The (010) surface plane of ZrPdGe in P21/m (3.9 Å film) was studied in DFT (r2SCAN), where its E_surf equals 1.85 J/m^2.